DFT results

* titanium monoaluminide (P4/mmm, No. 123), L1_0 phase under (100) equibiaxial tension with the out-of-plane stress relaxed: r²SCAN (remark: run without spin, though a magnetic state lies lower at the highest stress) in-plane normal stress along [010] at maximum stress (tension positive) 10.9 GPa, in-plane normal stress perpendicular to [010] at maximum stress (tension positive) 8.98 GPa, d_min(Ti–Al) at peak stress (neighbor pairs of the unstrained lattice) 2.84 Å, largest separation of initially neighbouring titanium and aluminum atoms at the highest stress reached 3.13 Å, shortest interatomic distance d(Ti–Ti) at the highest stress for pairs that were neighbours before straining 2.8 Å, max. Ti-Ti interatomic distance at max. stress (zero-strain neighbor list) 2.80 Å